DFT-LDA run on NbSSe (P63mc), ultrathin sheet, thickness 1 layer (remark: doubtful) finished: electron work function = 6.06 eV
DFT (r2SCAN) run on ReRu3 (P63/mmc), (0001) surface, 4.3 Å film finished: electron work function = 4.95 eV
DFT (PBE) run on ε-TiH2 (I4/mmm), (101) surface, 7.6 Å film finished: electron work function = 4.09 eV
DFT (PBE) run on ScVC2(11-20) surface (R-3m), t_film = 4.6 Å finished: electron work function = 3.94 eV